First-principles data

Formula & Symmetry & System & Functional & Remark & Result \\
\hline
zirconium carbide & Fm$\bar{3}$m, #225 & Os solute, Δμ$_{i}$ ≤ 0 and vacancy E$_{f}$ ≥ 0 as the only bounds on the rich limits, no limits from other compounds & r2SCAN & this method missed its lab check & equilibrium activation energy of diffusion by C vacancies, from its most stable site (Zr-rich) 4.28 eV; equilibrium activation energy of diffusion by C vacancies, from its most stable site (C-rich) 7.71 eV \\
hafnium carbide & Fm$\bar{3}$m, #225 & Fe solute, Δμ$_{i}$ ≤ 0 and vacancy E$_{f}$ ≥ 0 as the only bounds on the rich limits, no limits from other compounds & optB86b-vdW on r²SCAN geometries & the same calculation in r2SCAN missed its lab check & equilibrium activation energy of diffusion by C vacancies, from its most stable site (Hf-rich) 2.31 eV; equilibrium activation energy of diffusion by C vacancies, from its most stable site (C-rich) 6.56 eV \\
molybdenum monocarbide & P$\bar{6}$m2, #187 & Ga solute, Δμ$_{i}$ ≤ 0 and vacancy E$_{f}$ ≥ 0 as the only bounds on the rich limits, no limits from other compounds & r2SCAN & this method missed its lab check & equilibrium activation energy of diffusion by C vacancies, from its most stable site (Mo-rich) 4.01 eV; equilibrium activation energy of diffusion by C vacancies, from its most stable site (C-rich) 5.29 eV \\